Computed values

crystal  symmetry  case  functional  remark  result
Cu3Al  Imm2, #44  keeping the Ag3Al lattice  SOGGA  -  D(E) averaged from about 0.2 eV below to about 0.2 eV above EF 0.355 states/eV per atom; avg. Fermi velocity vF 8.439 10⁵ m/s
A15 Mo3Ir  -  -  LDA  -  D(E) averaged from about 0.2 eV below to about 0.2 eV above EF 1.092 states/eV per atom
ThCr2Si2-type BaRu2As2  I4/mmm, #139  -  GGA-PBEsol  -  D(E) averaged from about 0.2 eV below to about 0.2 eV above EF 0.345 states/eV per atom; isotropic shear modulus μ (Hill approximation) 45.35 GPa; Young's modulus (Voigt–Reuss–Hill average) 115.8 GPa; c11 180.6 GPa; c12 76.71 GPa; c13 58.86 GPa
Pd5Ag3  Cmmm, #65  uniaxial strain ∥ [010]: -0.8%  rMS-RPBEl  -  D(E) averaged from about 0.2 eV below to about 0.2 eV above EF 0.822 states/eV per atom; strain energy 0.679 meV per atom; σ_uniaxial (tensile > 0) -0.654 GPa
MoNb6In  Pm-3, #200  -  AM05+SOC  doubtful  D(E) averaged from about 0.2 eV below to about 0.2 eV above EF 0.772 states/eV per atom
TiPd2In  Fm-3m, #225  -  r²SCAN+rVV10  -  D(E) averaged from about 0.2 eV below to about 0.2 eV above EF 0.807 states/eV per atom; avg. Fermi velocity vF 3.198 10⁵ m/s
SnPtS3Te  P3m1, #156  -  rVV10  -  D(E) averaged from about 0.2 eV below to about 0.2 eV above EF 0.441 states/eV per atom
Ru2CoAl3  P4/mmm  -  GGA-PBEsol  -  D(E) averaged from about 0.2 eV below to about 0.2 eV above EF 0.673 states/eV per atom; isotropic shear modulus μ (Hill approximation) 113.9 GPa; Young's modulus (Voigt–Reuss–Hill average) 289.1 GPa; c11 318.9 GPa; c12 148.3 GPa; c13 150.4 GPa
Nb6CN2  P312, #149  -  r²SCAN  -  D(E) averaged from about 0.2 eV below to about 0.2 eV above EF 0.315 states/eV per atom
HfZrS3Te  P3m1  +0.75% biaxial strain in the (0001) plane  r²SCAN+D3(BJ)  -  D(E) averaged from about 0.2 eV below to about 0.2 eV above EF 0.183 states/eV per atom; strain energy 1.161 meV per atom; direction-averaged in-plane stress σip (positive for tension) 1.065 GPa
TaPdCu4  F-43m, #216  -  BLYP  -  D(E) averaged from about 0.2 eV below to about 0.2 eV above EF 0.587 states/eV per atom
Hf2RhCu3  P4mm  at 8 GPa  GGA-PBEsol  -  D(E) averaged from about 0.2 eV below to about 0.2 eV above EF 0.495 states/eV per atom
HfZnAl2  I4/mmm, #139  -  HSE06  -  D(E) averaged from about 0.2 eV below to about 0.2 eV above EF 0.512 states/eV per atom; avg. Fermi velocity vF 6.103 10⁵ m/s
NbRu3Co2  P-6m2  -  r²SCAN  -  D(E) averaged from about 0.2 eV below to about 0.2 eV above EF 1.099 states/eV per atom; spin polarisation near the Fermi level 1.20 %; maximum local spin moment 1.821 Bohr magnetons
Ni2B  I4/mcm  at 8 GPa  LAK  -  D(E) averaged from about 0.2 eV below to about 0.2 eV above EF 0.570 states/eV per atom
HfZrVN2  R3m, #160  -  GGA-PBEsol  -  D(E) averaged from about 0.2 eV below to about 0.2 eV above EF 0.458 states/eV per atom; isotropic shear modulus μ (Hill approximation) 129.6 GPa; Young's modulus (Voigt–Reuss–Hill average) 327.2 GPa; c11 424.5 GPa; c12 110.6 GPa; c13 147.2 GPa